Simulation summary

[CoCl2(OH)(H2O)2]⁻ anion in water, trigonal bipyramidal, quartet by B3LYP-D4/C-PCM with 12 explicit outer waters -> average first-shell Co–Cl distance 2.384 Å, mean Co–O(hydroxido) bond length 1.963 Å, mean bond length ⟨Co–Ow⟩ 2.205 Å, total number of HBs donated to the outer solvating waters 4, number of HOH···solute hydrogen bonds from the outer waters 8